Computed values

PdCuZn2 (space group Fm-3m); DFT-HSE06; electronic density of states near the Fermi level (within about 0.4 eV) 0.252 states/eV per atom
Y2Pd9Te (space group P4/mmm), In(Pd) defect (site 2 of 4), 1 in 36; DFT-r2SCAN; electronic density of states near the Fermi level (within about 0.4 eV) 0.418 states/eV per atom
U2Ir2Sn (space group P4/mbm); DFT (LDA); electronic density of states near the Fermi level (within about 0.4 eV) 2.245 states/eV per atom; spin polarisation of the electronic states near the Fermi level 36.86 %; largest local spin magnetic moment μ_spin 0.749 μB
Hf3Zr2N5 (space group Cm), neutral V(N) defect (site 3 of 5), 30-atom cell; r2SCAN+SOC; electronic density of states near the Fermi level (within about 0.4 eV) 0.333 states/eV per atom
LaIr4Se8 (space group R-3m), Br(Se) defect (site 1 of 2), 1 in 16; DFT-r2SCAN; electronic density of states near the Fermi level (within about 0.4 eV) 0.272 states/eV per atom
CaIr2SiGe (space group I4mm), neutral Ir vacancy, 25-atom cell; DFT-PBEsol; electronic density of states near the Fermi level (within about 0.4 eV) 0.353 states/eV per atom
RhPtGe2 (space group Pmn2_1), Ag(Rh) defect, 1 in 8; HSE12s; electronic density of states near the Fermi level (within about 0.4 eV) 0.202 states/eV per atom
Rh3AuZn4 (space group Pmmm); WC; electronic density of states near the Fermi level (within about 0.4 eV) 0.367 states/eV per atom